Calculated properties

r2SCAN gives Ni at the Cu Σ3 (112)[11̄0] symmetric tilt GB (fcc) (substituted for the most compressed Cu atom, one solute atom per 0.63 nm² of grain boundary) (remark: this method missed its lab check) an E_seg vs. substitutional solute in bulk Cu (E_seg < 0: segregation favored) of 0.00 eV.